At the DFT (LDA) level, vacancy-compensated, anion-doped Pca2₁ HfO2 with N on 3.12% of anion sites and 1.56% of O sites empty (epitaxially constrained to the polar phase's -2% biaxially strained (111) plane, in its own most stable orientation, Hf32O61N2 cell) (remark: not checked against measurements) shows an energy difference from the polar Pca2_1 film, E − E_film(Pca2_1) of -0.2 meV per formula unit. At the DFT-PBEsol level, Pbcn-phase HfO2 with In substituting 6.25% of the cations, compensated by O vacancies at 1.56% of O sites (epitaxially strained to the (001) plane of the polar phase at 0% biaxial strain, in its own lowest-energy orientation, single Hf30In2O63 SQS) (remark: not checked against measurements) shows an energy difference from the polar Pca2_1 film, E − E_film(Pca2_1) of 83.3 meV per formula unit. According to HSE06 on r2SCAN+rVV10 geometries, ZrO2:Lu (Pca2₁, 6.25% cation-site substitution, 1.56% of O sites vacant for charge balance) (epitaxially strained to the (111) plane of the polar phase at -2% biaxial strain, in its own lowest-energy orientation, single Zr30Lu2O63 SQS) (remark: not checked against measurements) has an energy difference from the polar Pca2_1 film, E − E_film(Pca2_1) of -0.7 meV per formula unit. According to HSE06 on r2SCAN+rVV10 geometries, O-deficient, Mg-doped monoclinic HfO2 (P21/c), 3.12% of cation sites holding Mg and 1.56% of O sites empty for charge neutrality (epitaxially strained to the (001) plane of the polar phase at +2% biaxial strain, in its own lowest-energy orientation, single Hf31MgO63 SQS) (remark: not checked against measurements) has an energy difference from the polar Pca2_1 film, E − E_film(Pca2_1) of -93.2 meV per formula unit. At the r2SCAN+rVV10 level, Zn:Hf0.5Zr0.5O2 in the antipolar Pbca phase, 3.12 cation% Zn, with compensating V_O on 1.56% of O sites (epitaxially strained to the (111) plane of the polar phase at -2% biaxial strain, in its own lowest-energy orientation, single Zr16Hf15ZnO63 SQS) (remark: not checked against measurements) shows an energy difference from the polar Pca2_1 film, E − E_film(Pca2_1) of -20.5 meV per formula unit. According to DFT-PBEsol, monoclinic (P21/c) ZrO2 with uncompensated vacancies on 3.12% of the O sites (clamped to the polar phase's (001) plane at -2% biaxial strain, in its own lowest orientation, Zr32O62 cell) (remark: not checked against measurements) has an energy difference from the polar Pca2_1 film, E − E_film(Pca2_1) of -34.9 meV per formula unit. At the HSE06 on r2SCAN+rVV10 geometries level, La+Nb co-substituted ZrO2 with the tetragonal P42/nmc structure (cation-site fractions: 6.25% La, 6.25% Nb) (epitaxially strained to the (001) plane of the polar phase at 0% biaxial strain, in its own lowest-energy orientation, single Zr28La2Nb2O64 SQS) (remark: the same calculation in r2SCAN+rVV10 missed its lab check) shows an energy difference from the polar Pca2_1 film, E − E_film(Pca2_1) of 8.8 meV per formula unit. At the DFT (LDA) level, O-deficient, In-doped monoclinic ZrO2 (P21/c), 6.25% of cation sites holding In and 1.56% of O sites empty for charge neutrality (epitaxially strained to the (001) plane of the polar phase at -2% biaxial strain, in its own lowest-energy orientation, single Zr30In2O63 SQS) (remark: not checked against measurements) shows an energy difference from the polar Pca2_1 film, E − E_film(Pca2_1) of -25.8 meV per formula unit. At the DFT (LDA) level, O-deficient, Y-doped monoclinic HfO2 (P21/c), 6.25% of cation sites holding Y and 1.56% of O sites empty for charge neutrality (epitaxially strained to the (001) plane of the polar phase at 0% biaxial strain, in its own lowest-energy orientation, single Hf30Y2O63 SQS) (remark: not checked against measurements) shows an energy difference from the polar Pca2_1 film, E − E_film(Pca2_1) of -32.5 meV per formula unit. At the DFT-PBEsol level, O-deficient orthorhombic Pca2_1 ZrO2 with uncompensated vacancies on 1.56% of the O sites (epitaxially constrained to the polar phase's -2% biaxially strained (001) plane, in its own most stable orientation, Zr32O63 cell) (remark: not checked against measurements) shows an energy difference from the polar Pca2_1 film, E − E_film(Pca2_1) of -21.1 meV per formula unit. According to r2SCAN+rVV10, ZrO2 (Pca2₁) doped with Ce at 12.5% of the cation sublattice (epitaxially strained to the (001) plane of the polar phase at 0% biaxial strain, in its own lowest-energy orientation, single Zr28Ce4O64 SQS) (remark: not checked against measurements) has an energy difference from the polar Pca2_1 film, E − E_film(Pca2_1) of 0.0 meV per formula unit. At the DFT-PBEsol level, the non-polar Pbcn phase of HfO2 with 6.25% of the cations replaced by Al and 6.25% by Nb (epitaxially strained to the (001) plane of the polar phase at -2% biaxial strain, in its own lowest-energy orientation, single Hf28Al2Nb2O64 SQS) (remark: not checked against measurements) shows an energy difference from the polar Pca2_1 film, E − E_film(Pca2_1) of -4.9 meV per formula unit.